Calculated properties

When V2Pt3Ir3 in P-6m2 is calculated with PET-MAD-S 1.6 (machine-learned potential), the mean atomic volume is 14.2 Å^3/atom.